First-principles data

monoclinic hafnium oxide, C atom occupying an O lattice site neighboring a Ta atom occupying a Hf lattice site, ground-state structure at each charge state q
functional: HSE
remark: the supercell may bias an open shell's anisotropy; not checked against measurements
rate of change of the formation energy with equibiaxial tensile strain in (001), charge +2, Fermi level at the top of the valence band: 21 meV/%
dE^f/dε under [100] uniaxial tension, charge state +2, EF = EV: 43 meV/%

alpha-alumina (R3̄c), La atom occupying an Al lattice site neighboring a La atom occupying an Al lattice site, ground-state structure at each charge state q
functional: DD-r²SCAN
remark: the supercell may bias an open shell's anisotropy; not checked against measurements
rate of change of the formation energy with equibiaxial tensile strain in (001), charge -1, Fermi level at the top of the valence band: -1400 meV/%
lowest slope of formation energy vs. tensile strain among defect orientations, uniaxial stress along [100], charge -1, Fermi level at the valence band maximum: -550 meV/%
maximum strain derivative of the defect formation energy over orientations, uniaxial tension along [100], charge state -1, Fermi level at the VBM: -451 meV/%